formula & space group & theory & result \\
\hline
CaLa$_2$VO$_6$ & R$\bar{3}$ & r2SCAN+U & m*$_{DOS}$ (electrons) 8.3 m_e; effective density of states in the conduction band at room temperature 6e+20 per cm³; CB1–CB2 separation within the CBM spin channel 0.00 eV; energy distance to the bottom of the conduction band of opposite spin 0.67 eV; hole effective mass m$_h$* 21 m_e; effective hole mass for density of states calculations 19 m_e \\
CsHfSe$_2$F & P2$_1$/m & HSE06 & theoretical band gap 2.22 eV \\
Cs3Ca2USe6 & C2/m & r2SCAN+rVV10 & ⟨V$_{Bader}$⟩(Cs) 37.4 Å³; ⟨V$_{Bader}$⟩(Ca) 14.3 Å³; ⟨V$_{Bader}$⟩(U) 19.8 Å³; ⟨V$_{Bader}$⟩(Se) 38.5 Å³ \\
Ba$_4$Sb$_2$N & I4/mmm & r2SCAN+rVV10 & interband imaginary permittivity ε″ at 0.5 eV 7.1; interband imaginary permittivity ε″ at 0.75 eV 2.5; interband imaginary permittivity ε″ at 1 eV 0.71; interband imaginary permittivity ε″ at 1.25 eV 0.48; interband imaginary permittivity ε″ at 1.5 eV 0.49; interband imaginary permittivity ε″ at 2 eV 2.6 \\
FePd5Se & P4/mmm & r²SCAN & volume per atom 15.7 Å3/atom \\
BiAuSe2 & R-3m & r2SCAN+rVV10 shifted to the HSE06 gap & n$_∞$ 3.16; ε$_{inf}$ 10.0; n(589 nm) 3.95; Δn(λ → ∞) 0.213; birefringence at 589 nm 0.144; direct absorption onset at α = 1 μm⁻¹ 2.00 eV \\
Ba$_2$MgAu$_3$As$_4$ & P$\bar{4}$m2 & r²SCAN & real part of the dielectric constant at a wavelength of 633 nm 5.1; imaginary part of the relative permittivity at 633 nm 12 \\
Sc$_2$Zn$_3$Ga & Pmm2 & r²SCAN & modulus of rigidity 64.4 GPa; modulus of elasticity 156 GPa; negative ratio of transverse to axial strain 0.21; ρ$_{calc}$ 5.73 g/cc; hydrostatic bulk modulus 86.5 GPa; Ranganathan–Ostoja-Starzewski anisotropy index 0.29 \\
Ba$_5$Si$_2$Bi & I4/mcm & r²SCAN & number of interstitial electrons per formula unit 0.19 \\
Mn$_2$Au$_3$Zn & Cmmm & r²SCAN & mean Bader charge on manganese atoms 0.99 e; mean Bader charge on gold atoms -0.85 e; mean Bader charge on zinc atoms 0.57 e \\
W11MoO36 & Pmmm & HSE06 & theoretical band gap with SOC 1.55 eV \\
Mg12In3Al & P4/mmm & r²SCAN & (ρλ)_max (worst transport axis) 11.0 ×10⁻¹⁶ Ω m² \\
ZrNbSe4 & C2/m & r2SCAN+rVV10 & mean Bader charge on zirconium atoms 1.93 e; mean Bader charge on niobium atoms 1.67 e; mean Bader charge on selenium atoms -0.90 e \\
CaPb$_4$Te$_5$ & I4/mmm & r2SCAN+rVV10 shifted to the HSE06 gap & n$_∞$ 4.19; ε$_{inf}$ 17.5; n(589 nm) 6.80; Δn(λ → ∞) 0.319; birefringence at 589 nm 1.145; direct absorption onset at α = 1 μm⁻¹ 1.50 eV \\
Sc$_6$Cu$_5$Ga & Cmmm & r²SCAN & (ρλ)_max (worst transport axis) 14.9 ×10⁻¹⁶ Ω m² \\
Ba$_4$MgPu$_3$O$_{12}$ & C2/m & r2SCAN shifted to the HSE06 gap & n$_∞$ 2.13; ε$_{inf}$ 4.55; n(589 nm) 2.30; Δn(λ → ∞) 0.146; birefringence at 589 nm 0.321; direct absorption onset at α = 1 μm⁻¹ 2.31 eV \\